Simulation summary

Within PBEsol+DMFT, Mo2CrPtN (space group P4/mmm) is found to have a highest long-lived on-site d-electron moment in the paramagnetic (PM) phase of 0.732 μ_B, a maximum instantaneous local moment of a d shell of 2.148 μ_B and a mass enhancement factor of 1.419. Ni7Pb (space group Fm-3m) was studied in PBEsol+DMFT, where its highest long-lived on-site d-electron moment in the paramagnetic (PM) phase equals 0.320 μ_B, its maximum instantaneous local moment of a d shell equals 1.049 μ_B and its mass enhancement factor equals 2.151. Within PBEsol+DMFT, LaNiSb (space group P63/mmc) (+1.2% biaxial strain in the (10-10) plane) is found to have a highest long-lived on-site d-electron moment in the paramagnetic (PM) phase of 0.052 μ_B, a maximum instantaneous local moment of a d shell of 0.968 μ_B and a mass enhancement factor of 1.161. C15 YCo2 (+1.6% biaxial strain in the (111) plane, other dimensions held) was studied in PBEsol+DMFT, where its highest long-lived on-site d-electron moment in the paramagnetic (PM) phase equals 0.397 μ_B, its maximum instantaneous local moment of a d shell equals 1.501 μ_B and its mass enhancement factor equals 1.683. Within PBEsol+DMFT, TiVS2Se2 (space group P-3m1, trigonal) is found to have a highest long-lived on-site d-electron moment in the paramagnetic (PM) phase of 0.665 μ_B, a maximum instantaneous local moment of a d shell of 1.952 μ_B and a mass enhancement factor of 1.643. Ba2NiPtO6 (space group P3m1, trigonal) was studied in PBEsol+DMFT, where its highest long-lived on-site d-electron moment in the paramagnetic (PM) phase equals 0.000 μ_B and its maximum instantaneous local moment of a d shell equals 1.190 μ_B. Within PBEsol+DMFT, FeB2 (space group P6/mmm, hexagonal) (on the lattice of AlB2) is found to have a highest long-lived on-site d-electron moment in the paramagnetic (PM) phase of 1.393 μ_B, a maximum instantaneous local moment of a d shell of 2.154 μ_B and a mass enhancement factor of 2.744. Within PBEsol+DMFT, WCoFe6 (space group Fmmm, orthorhombic) is found to have a highest long-lived on-site d-electron moment in the paramagnetic (PM) phase of 0.693 μ_B, a maximum instantaneous local moment of a d shell of 1.943 μ_B and a mass enhancement factor of 1.840. Within PBEsol+DMFT, C38-type MnAlGe (+0.5% uniaxial strain along [100]) is found to have a highest long-lived on-site d-electron moment in the paramagnetic (PM) phase of 1.802 μ_B and a maximum instantaneous local moment of a d shell of 2.487 μ_B. Sr4RhAg3 (space group R-3m, rhombohedral) was studied in PBEsol+DMFT, where its highest long-lived on-site d-electron moment in the paramagnetic (PM) phase equals 0.022 μ_B, its maximum instantaneous local moment of a d shell equals 0.908 μ_B and its mass enhancement factor equals 1.012. Within PBEsol+DMFT, CrPd2Ag (space group P4/mmm, tetragonal) is found to have a highest long-lived on-site d-electron moment in the paramagnetic (PM) phase of 4.297 μ_B and a maximum instantaneous local moment of a d shell of 4.391 μ_B. Within PBEsol+DMFT, Rh (space group Fm-3m) is found to have a highest long-lived on-site d-electron moment in the paramagnetic (PM) phase of 0.121 μ_B, a maximum instantaneous local moment of a d shell of 1.322 μ_B and a mass enhancement factor of 1.221.